DFT results

Calculations on K4AgCl5 [R-3m] with PBEsol0 yield an elastic constant C33 of 33.83 GPa, an elastic constant C44 of 14.20 GPa, an isotropic Poisson ratio (VRH) of 0.358, a longitudinal acoustic velocity (polycrystalline average) of 3.593 km s⁻¹, a shear sound speed (polycrystalline) of 1.691 km s⁻¹ and an elastic Debye temperature θD of 187.1 K.
With DFT-PBEsol, we obtain for MgIrP [P6̄m2] an elastic constant C33 of 90.21 GPa, an elastic constant C44 of 25.92 GPa, a direction-averaged ωp of 6.712 eV, a ħω_p,ab of 7.603 eV, an intraband plasma energy for polarisation parallel to the c axis of 4.419 eV and a directionally averaged resistivity–mean free path product of 9.347 10⁻¹⁶ Ω m².
With DFT-PBEsol, we obtain for RbClF [I4/mmm] an elastic constant C33 of 60.60 GPa, an elastic constant C44 of 4.56 GPa, an isotropic Poisson ratio (VRH) of 0.316, a longitudinal acoustic velocity (polycrystalline average) of 3.260 km s⁻¹, a shear sound speed (polycrystalline) of 1.691 km s⁻¹ and an elastic Debye temperature θD of 194.6 K.
Calculations on NbV2C2 [R-3m] with DFT-PBEsol yield an elastic constant C33 of 434.1 GPa, an elastic constant C44 of 102.4 GPa, an isotropic Poisson ratio (VRH) of 0.265, a longitudinal acoustic velocity (polycrystalline average) of 8.037 km s⁻¹, a shear sound speed (polycrystalline) of 4.542 km s⁻¹ and an elastic Debye temperature θD of 678.2 K.
Calculations on Zr₄InO₂S [P6̄m2] with DFT-PBEsol yield an elastic constant C33 of 242.7 GPa, an elastic constant C44 of 100.4 GPa, an isotropic Poisson ratio (VRH) of 0.293, a longitudinal acoustic velocity (polycrystalline average) of 5.994 km s⁻¹, a shear sound speed (polycrystalline) of 3.244 km s⁻¹ and an elastic Debye temperature θD of 432.1 K.
Calculations on Mg2SiTe4 [I-42m] with GAM yield an elastic constant C33 of 30.50 GPa, an elastic constant C44 of 16.09 GPa, an isotropic Poisson ratio (VRH) of 0.289, a longitudinal acoustic velocity (polycrystalline average) of 3.117 km s⁻¹, a shear sound speed (polycrystalline) of 1.697 km s⁻¹ and an elastic Debye temperature θD of 169.8 K.
With DFT-r2SCAN, we obtain for černýite (copper cadmium tin sulfide) an elastic constant C33 of 90.56 GPa, an elastic constant C44 of 34.47 GPa, an isotropic Poisson ratio (VRH) of 0.342, a longitudinal acoustic velocity (polycrystalline average) of 4.723 km s⁻¹, a shear sound speed (polycrystalline) of 2.314 km s⁻¹ and an elastic Debye temperature θD of 279.5 K.
With DFT-PBEsol, we obtain for V₂Co [I4/mcm] an elastic constant C33 of 402.1 GPa, an elastic constant C44 of 74.55 GPa, a direction-averaged ωp of 3.224 eV, a ħω_p,ab of 3.173 eV, an intraband plasma energy for polarisation parallel to the c axis of 3.325 eV and a directionally averaged resistivity–mean free path product of 10.49 10⁻¹⁶ Ω m².